According to r2SCAN (VASP), B substituting for Si at the (111) coherent twin boundary in Si (Fd-3m) (net charge -1, measured from its energy on the bulk site) (remark: not checked against measurements) has a segregation energy in a hexagonally stacked layer 1.2 Å from the fault centre of 0.053 eV, an E_seg (cubic stacking, 2.0 Å from the fault midplane) of 0.014 eV, an E_seg (cubic stacking, 4.3 Å from the fault midplane) of 0.004 eV, an E_seg (cubic stacking, 5.1 Å from the fault midplane) of -0.002 eV and an E_seg (cubic stacking, 7.5 Å from the fault midplane) of 0.001 eV.

At the r2SCAN (VASP) level, substitutional Sb on the Ge site at the (111) extrinsic stacking fault in Ge (Fd-3m) (0 charge state, dopant plus its carrier as at high doping levels, with respect to its bulk site) (remark: not checked against measurements) shows an E_seg (cubic stacking, 1.2 Å from the fault midplane) of -0.015 eV, a segregation energy in a hexagonally stacked layer 2.0 Å from the fault centre of -0.045 eV, a segregation energy in a hexagonally stacked layer 4.5 Å from the fault centre of -0.053 eV, an E_seg (cubic stacking, 5.3 Å from the fault midplane) of -0.031 eV and an E_seg (cubic stacking, 8.6 Å from the fault midplane) of 0.000 eV.

According to r2SCAN (VASP), Ge on Ga's site at the coherent twin boundary on (111) in GaAs (F-43m) (a rotation twin, charge +1, relative to its site in the bulk on the polar fault's lower-energy side) (remark: not checked against measurements; uncertain by about 0.005 eV from the potential step across the fault) has a segregation energy E_seg (negative if favourable) in locally hexagonal stacking, 1.2 Å from the fault centre on the anion-face side of -0.007 eV, an E_seg (cubic stacking, 2.0 Å from the fault midplane toward the cation face) of -0.008 eV, an E_site (cubic stacking, 4.5 Å from the fault midplane toward the anion face) of 0.003 eV and an E_seg (cubic stacking, 5.3 Å from the fault midplane toward the cation face) of -0.002 eV.

At the HSE06 on r2SCAN geometries (VASP) level, Ti on Si's site at the single Shockley stacking fault (3,1) on (0001) in SiC (P63mc) (4H polytype, Zhdanov numbers counted towards the Si face, charge 0, relative to its cubic site in the bulk) (remark: not checked against measurements) shows an E_site (cubic stacking, 0.9 Å from the fault midplane toward the anion face) of 0.093 eV, an E_seg (hexagonal stacking, 1.6 Å from the fault midplane toward the cation face) of 0.072 eV and an E_seg (hexagonal stacking, 4.1 Å from the fault midplane toward the cation face) of -0.015 eV.

At the PBEsol on rescaled r2SCAN geometries (VASP) level, Ge on In's site at the intrinsic stacking fault on (111) in InP (F-43m) (charge +1, relative to its site in the bulk on the polar fault's lower-energy side) (remark: not checked against measurements; uncertain by about 0.005 eV from the potential step across the fault) shows an E_seg (hexagonal stacking, 0.4 Å from the fault midplane toward the cation face) of 0.029 eV, a segregation energy E_seg (negative if favourable) in locally hexagonal stacking, 3.0 Å from the fault centre on the anion-face side of 0.050 eV and an E_seg (cubic stacking, 3.9 Å from the fault midplane toward the cation face) of -0.001 eV.

At the r2SCAN (VASP) level, Zr substituting for Ga at the (111) coherent twin boundary in GaP (F-43m) (rotation twin, q = +1, ΔE = E(defect at twin) − E(defect in bulk on the polar fault's lower-energy side)) (remark: not checked against measurements; uncertain by about 0.005 eV from the potential step across the fault) shows a segregation energy E_seg (negative if favourable) in locally hexagonal stacking, 1.2 Å from the fault centre on the anion-face side of -0.068 eV, an E_seg (cubic stacking, 2.0 Å from the fault midplane toward the cation face) of -0.081 eV, an E_site (cubic stacking, 4.3 Å from the fault midplane toward the anion face) of -0.007 eV, an E_seg (cubic stacking, 5.1 Å from the fault midplane toward the cation face) of 0.006 eV and an E_site (cubic stacking, 7.5 Å from the fault midplane toward the anion face) of 0.000 eV.